Formula & Space group & Case & Theory & Remark & Result \\
\hline
BaZrO$_3$ (perovskite, 8 f.u. cell, 1 Mg in place of Ba) & - & stress-free, space group Amm2, pseudocubic axes a ≤ b ≤ c, single domain at 0 K and fixed strain & r2SCAN+rVV10 with PBEsol's Born charges and ε∞ & this method missed its lab check; the cell is polar, so this may be a frozen ferroelectric's response & mean static relative permittivity 33.1; static κ along the a axis 33.9; zero-frequency dielectric constant for E ∥ b 32.8; static k value in the c direction 32.8 \\
the reaction CHCNH* → CCNH* + H* on Pt(111) & - & - & harmonic transition-state theory on RPBE//rev-vdW-DF2 & - & log10(k$_1$/s⁻¹), forward step, T = 200 °C 4.7; log10(k$_1$/s⁻¹), forward step, T = 300 °C 6.2; log10(k$_1$/s⁻¹), forward step, T = 400 °C 7.3; log10 of the reverse rate constant in s⁻¹ at 300 °C, per site at unit coverages 6.4 \\
Ga-site vacancy close to the HfO$_2$/GaN(0001) interface & - & d = 6.1 Å from interface 1 into GaN, (0001) Ga-face of GaN abutting HfO$_2$, NN: 4 N & HSE06 hybrid DFT & one site in one model; a broken-symmetry spin state & net spin magnetic moment in charge state +1 0.00 Bohr magnetons; R$_{min}$(N-N) across the vacancy (charge +1) 3.47 angstrom; Hirshfeld spin moment of the N atom carrying the most spin, charge state +1 -0.76 Bohr magnetons \\
Si$_2$N$_2$O & Cmc2$_1$ & B atom occupying a Si lattice site paired with a B atom occupying a Si lattice site (B$_{\mathrm{Si}}$–B$_{\mathrm{Si}}$), charge -1, spin 1/2, about C1 symmetry, nucleus: B with 1 O at 1.47 Å and 3 N at 1.55 to 1.69 Å, part of the defect, 1.69 Å from the atom with the most spin & r2SCAN on HSE06 geometries & in a test radical the isotropic part was over 25% off the all-electron value & isotropic hyperfine parameter a for ¹¹B -18.5 MHz; b(¹¹B) (A∥ = a + 2b) 1.77 MHz \\